First-principles data

a-InGaZnO4 at a low density of 5.53 g/cm³, O atom (bonded to 2 Ga and 1 Zn; 2.48 Å from the defect) at an O vacancy holding one H (charge +1; as H on metal; the missing O was bonded to 3 Ga and 1 Zn; nearest metals Ga at 2.1 Å, Zn at 2.2 Å, Ga at 2.4 Å, Ga at 2.5 Å and Ga at 3.1 Å)
functional: HSE06 on r²SCAN geometries
remark: such values missed their lab check; a learned potential made the glass; the structure isn't a minimum in HSE06
C_Q(¹⁷O): 5.63 MHz

amorphous indium gallium zinc oxide with an atomic ratio of In:Ga:Zn = 1:2:1, O atom (bonded to 3 Ga; to 1 In and 2 Ga without the defect; 3.93 Å from the defect) at an O vacancy (charge 0; the missing O was bonded to 3 In and 1 Ga; nearest metals In at 1.3 Å, Ga at 2.0 Å, In at 2.4 Å, In at 2.5 Å and Zn at 3.1 Å)
functional: r2SCAN
remark: such values missed their lab check; a learned potential made the glass
C_Q(¹⁷O): 5.44 MHz
EFG asymmetry parameter η: 0.58

amorphous indium gallium zinc oxide with an atomic ratio of In:Ga:Zn = 3:2:1, O atom (bonded to 1 In and 2 Ga; 3.74 Å from the defect) at interstitial H (charge +1; as a hydroxyl; nearest metals Ga at 2.4 Å, Zn at 2.5 Å, Ga at 3.1 Å, In at 3.2 Å and Zn at 3.7 Å)
functional: HSE06 on r²SCAN geometries
remark: such values missed their lab check; a learned potential made the glass
C_Q(¹⁷O): 5.59 MHz

amorphous In-Zn oxide (In:Zn = 2:1), O atom (bonded to 3 In and 1 Zn; 3.47 Å from the defect) at an O vacancy holding two H (charge +2; as one H on metal and a hydroxyl; the missing O was bonded to 2 In and 2 Zn; nearest metals In at 2.0 Å, Zn at 2.1 Å, In at 2.7 Å, Zn at 3.3 Å and Zn at 3.4 Å)
functional: r2SCAN
remark: such values missed their lab check; a learned potential made the glass
C_Q(¹⁷O): -1.99 MHz
EFG asymmetry parameter η: 0.57

amorphous indium gallium zinc oxide with an atomic ratio of In:Ga:Zn = 1:4:1, O atom (bonded to 2 Ga and 1 Zn at 1.87 to 2.04 Å), melt-quench model no. 2, without defects
functional: LAK on r²SCAN geometries
remark: such values missed their lab check; a learned potential made the glass
C_Q(¹⁷O): 5.59 MHz

amorphous indium gallium zinc oxide with an atomic ratio of In:Ga:Zn = 3:1:1, O atom (bonded to 2 In, 1 Ga and 1 Zn; 3.44 Å from the defect) at an O vacancy (charge +2; the missing O was bonded to 1 In and 3 Zn; nearest metals Zn at 2.2 Å, Zn at 2.6 Å, In at 2.7 Å, Zn at 2.7 Å and Zn at 3.3 Å)
functional: LAK on r²SCAN geometries
remark: such values missed their lab check; a learned potential made the glass
C_Q(¹⁷O): 2.51 MHz

amorphous indium-zinc oxide (1:1 In:Zn), O atom (bonded to 2 In and 2 Zn; 3.02 Å from the defect) at an O vacancy holding one H (charge -1; as H on metal; the missing O was bonded to 3 In and 1 Zn; nearest metals In at 1.7 Å, In at 2.3 Å, In at 2.5 Å, In at 2.5 Å and Zn at 3.5 Å)
functional: r2SCAN
remark: such values missed their lab check; a learned potential made the glass; it may ionize in a larger cell; metals trap two of the electrons, and in HSE06 such forms are almost never as stable as charge +1
C_Q(¹⁷O): 6.49 MHz
EFG asymmetry parameter η: 0.34

amorphous In-Ga-Zn oxide (In:Ga:Zn = 3:1:2), O atom (neighbours Zn at 1.89 Å (which has 4 O), In at 2.05 Å (4 O), In at 2.08 Å (5 O); 3.48 Å from the defect) at interstitial H (charge -1; as H on metal; nearest metals Zn at 1.7 Å, In at 2.0 Å, Ga at 2.9 Å, Zn at 2.9 Å and Zn at 3.2 Å)
functional: HSE06 on r²SCAN geometries
remark: such values missed their lab check; a learned potential made the glass; usually not the lowest form at this charge
C_Q(¹⁷O): 6.56 MHz
EFG asymmetry parameter η: 0.13